DFT results

GGA-PBEsol run on MgSc2SnO6, (10-10)-oriented slab, thickness t ≈ 9 Å (ordered-cell indices), Ga substitution at the outermost Sc sites finished: E_vac − E_CBM = 5.0 eV
DFT-LDA run on YSc4N5(100) surface [I4/m], 14.4-Å-thick slab finished: E_vac − E_CBM = 3.6 eV
TPSS run on Mg2STe [I-42d], (110) surface, 8.6 Å film finished: E_vac − E_CBM = 3.0 eV
HISS run on NaLiZnSe2(110) surface [C2/m], 3.8-Å-thick slab finished: E_vac − E_CBM = 2.2 eV
rVV10 run on TiGeTe6 [C2/m], nanosheet, layer count 1 finished: E_vac − E_CBM = 4.6 eV
HSE run on SnHg3Se4(100) surface [I-42m], 12.5-Å-thick slab finished: E_vac − E_CBM = 4.1 eV
DFT-LDA run on NaSO2Br [P21/m], (010) surface, 5.5 Å film finished: E_vac − E_CBM = 4.8 eV
SG4 run on CsScGeBr6 [P312], (11-20) surface, 7.0 Å film finished: E_vac − E_CBM = 3.5 eV
r²SCAN+rVV10 run on α-tin monoxide [P4/nmm], nanosheet, 3 layers thick finished: E_vac − E_CBM = 3.8 eV; vs experiment: SnO (P4/nmm): electron affinity = 3.8 eV (printed film about 4 nm thick, UPS)
DFT-LDA run on dehydroxylated pyrophyllite (Al2Si4O11) [P-1], nanosheet, 2 layers thick finished: E_vac − E_CBM = 2.9 eV
GGA-PBEsol run on BaMgS2, (001) film, about 9 Å thick (on the ordered crystal's own axes), with Sr for the outermost Ba finished: E_vac − E_CBM = 2.3 eV
r²SCAN run on HgIn2PbCl4(010) surface [C2/m], 10.8-Å-thick slab finished: E_vac − E_CBM = 3.3 eV